Simulation summary

Formula & Symmetry & System & Method & Remark & Work function φ [eV] & observed \\
\hline
(100) tetragonal ordered SnSi$_{1.5}$Ge$_{1.5}$C surface & I$\bar{4}$m2, No. 119 & 3.7 Å film & GGA-PBEsol & doubtful: the cells may differ in a second way, such as a distortion that only some of them made, so their differences needn't come from the stated change & 4.47 & - \\
UPt & Cmcm & (001) surface, 7.9 Å film & BEEF-vdW & doubtful & 3.83 & - \\
CaCu4Zn2 & - & (101) film, about 8 Å thick (on the ordered crystal's own axes), with Au for the outermost Cu & HSE & - & 4.61 & - \\
(11$\bar{2}$0) rhombohedral AlGaIrCa surface & R3m, No. 160 & 4.3 Å film & r²SCAN+SOC & - & 3.09 & - \\
(110) tetragonal IrTaTi$_2$ surface & P4/mmm, No. 123 & 4.4 Å film & HSE & - & 4.42 & - \\
(001) cubic uranium dodecaboride surface & Fm$\bar{3}$m, No. 225 & 11.1 Å film & r²SCAN & - & 5.02 & UB12 (Fm-3m): work function 2.89 eV (thermionic emission) \\
(11$\bar{2}$0) rhombohedral ordered Hf$_{1.5}$Zr$_{0.5}$CN surface & R3m, No. 160 & 4.8 Å film & vdW-DF-cx & - & 3.14 & - \\
(100) monoclinic RuZr$_5$ surface & C2/m, No. 12 & 20.5 Å film & HSE & - & 3.30 & - \\
Heusler TiPd2Sn & Fm-3m & (110) surface, 6.8 Å film & GGA-PBEsol & - & 4.48 & - \\
(100) orthorhombic MnBaN$_3$ surface & Cmcm, No. 63 & 8.3 Å film & GGA-PBEsol & - & 3.76 & - \\
(11$\bar{2}$0) hexagonal Hf$_2$CSb surface & P6$_3$/mmc, No. 194 & 6.8 Å film & r²SCAN+SOC & - & 3.88 & - \\
(100) tetragonal GaCu$_7$Si$_2$ surface & I4/mmm, No. 139 & 4.0 Å film & BEEF-vdW & doubtful & 4.69 & - \\
(10$\bar{1}$0) hexagonal NiCo$_5$ surface & P$\bar{6}$2m, No. 189 & 7.4 Å film & BEEF-vdW & - & 4.54 & - \\
BaCu2Si & Pmmn & (100) surface, 6.2 Å film & r²SCAN & - & 3.10 & - \\
Al$_8$W$_3$ & - & (100) film, about 13 Å thick ({320} on the underlying tetragonal axes), with Ti for the outermost Al & HSE & - & 3.51 & - \\
Rh8Sn & I4/mmm & (001) surface, 3.8 Å film & HSEsol & - & 5.14 & - \\
(100) orthorhombic NiCo$_3$ surface & Pmmn, No. 59 & 11.9 Å film & r²SCAN & - & 4.95 & - \\
(001) tetragonal MoRh$_2$O$_6$ surface & P4$_2$/mnm, No. 136 & 9.0 Å film & DFT-LDA & - & 4.56 & - \\
(10$\bar{1}$0) trigonal In$_2$Ti$_6$O surface & P$\bar{3}$m1, No. 164 & 10.2 Å film & HSE & - & 4.16 & - \\
(101) tetragonal Sn$_5$Mg$_2$ surface & P4/mbm, No. 127 & 7.7 Å film & r²SCAN+D3(BJ)-ATM & - & 3.95 & - \\
RuV & - & (110) film, about 8 Å thick, with Cu for the outermost Ru & GGA-PBEsol & - & 4.41 & - \\
RuNi2Cu2 & R-3m & (11-20) surface, 5.1 Å film & HSE & - & 4.29 & - \\
IrZn2Ge & P63/mmc & (0001) surface, 8.2 Å film & GGA-PBEsol & - & 3.98 & - \\
(110) tetragonal CuNiCoTi surface & P4mm, No. 99 & 8.4 Å film & r²SCAN & doubtful & 4.52 & - \\